Compound; Symmetry; Case; Method; Remark; Isotropic ²⁹Si hyperfine coupling a [MHz]; Axial ²⁹Si hyperfine coupling b (A∥ = a + 2b) [MHz]
4H-SiC; P63mc; S on C's site next to interstitial C, 4H polytype, charge +1, spin 1/2, on the hexagonal site of C, about C1 symmetry, nucleus: Si with 3 C at 1.80 to 1.85 Å and 1 S at 2.19 Å, 2.31 Å from the atom with the most spin; HSE06; the isotropic part lacks core polarization; -57.4; -5.38